Computed values

Compound	Symmetry	System	Theory	Remark	Result
SrFeNO2	#123	-	GGA-PBE	-	a-axis lattice constant 3.996 Å; unit-cell parameter c 3.593 Å; mass per unit volume 5.483 g/cc; mean NN distance 2.055 Å
Pb2SnZrS2O4	#87	-	MACE-MPA-0 (machine-learned potential)	-	E_f -1.53 eV per atom
NaTaS3	#161	-	GGA-PBE	without LO-TO splitting	ω_max(Γ) 459 cm-1
Zr2SnPtS8	C2/m	-1.2% biaxial strain in the (100) plane	GFN1-xTB (tight binding)	doubtful: the gap is so narrow that the bands may be inverted	average electron effective mass 0.47 m₀
rocksalt InTe	-	-	r²SCAN	without LO-TO splitting	ω_max(Γ) 81 cm-1
BaSrIrO4	I4mm	+0.8% biaxial strain in the (001) plane	SevenNet-l3i5 (machine-learned potential)	-	atomic volume 15.3 Å3/atom
Na2WO4	#227	+2.4% biaxial strain in the (001) plane	GGA-PBEsol	-	hole conductivity effective mass (directional harmonic mean) 4.088 m₀; energy relative to the unstrained structure 5.255 meV/atom; mean in-plane stress σ∥ (positive = tensile) 2.398 GPa
ordered WS1.5Se0.5	-	atomically thin sheet	GGA-PBE	doubtful	IP 5.32 eV
LaMnPS	#129	-	LDA	-	average DOS within approximately ±0.2 eV of the Fermi level 0.666 states/eV per atom; spin polarization around the Fermi energy -6.25 %; largest on-site spin moment 1.397 μB
ordered Sn0.75Si0.25C	#215	-0.8% biaxial strain in the (001) plane	LDA	-	mass per unit volume 6.459 g/cc; mean NN distance 1.997 Å; shortest Sn–neighbor distance in the first coordination shell 2.145 Å; distance from tin to the furthest atom in its first coordination sphere 2.147 Å; strain component in the direction normal to (001) 0.714 %
K2Br3	#167	at 8 GPa	GGA-PBEsol	-	calculated band gap Eg 0.00 eV
fluorite-type SrF2	-	+2.4% biaxial strain in the (110) plane, other dimensions held	HSE06@PBE	-	calculated minimum direct band gap 8.899 eV